C vacancy with added 3 H near the interface of nitrided SiO2 on the polar faces of 4H-SiC, nitrided SiO<sub>2</sub>/4H-SiC interface 1 (Si face, (0001)), 3.8 Å into the 4H-SiC / HISS (remark: one site in one model; not checked against measurements) / binding energy (positive if bound) relative to 3 free H atoms (Fermi level at the CBM of 4H-SiC): 6.47 eV